First-principles data

SrCuCrAs$_{2}$ (F222) was studied in PBEsol+DMFT, where its theoretical VBM–CBM gap equals 0.00 eV. Within HISS, Ti3MoIr2 (Cmmm) (-0.5% biaxial strain in the (001) plane) is found to have a theoretical VBM–CBM gap of 0.00 eV. Within HSE12, ScZrRh$_{6}$ (P4/mmm) is found to have a theoretical VBM–CBM gap of 0.00 eV. Si$_{5}$C (P3m1) (at 6 GPa) was studied in HSE, where its theoretical VBM–CBM gap equals 0.00 eV.